compound, system, method, remark, infrared band strength per cell for out-of-plane polarisation [km/mol]
α-cristobalite SiO₂(101) slab bearing 4.9 single silanols (≡Si-OH) per square nanometer of surface, "band of the bend of OH bonded to Si (mixed with the Si-O stretch of OH bonded to Si; the higher in wavenumber of 2 such; one mode per cell) at the reacting site before the step O-HfCl3* + tBuOH → O-HfCl2(OtBu)* + HCl (earlier: HfCl4 binds at O-H and loses Cl as HCl), computational cell 1.6 nm² in area", DFT (PBEsol), not checked against measurements, 57
Si(001)-2×1 surface without adsorbates, "band of the antisymmetric deformation of GeH3 bonded to Si (2 modes per cell) at the reacting site after the step GeH4(g) → GeH3* + H* (at the two atoms of one dimer (bare Si and bare Sn)), computational cell 2.4 nm² in area", DFT (PBEsol), not checked against measurements; the product may have lower forms, 1.9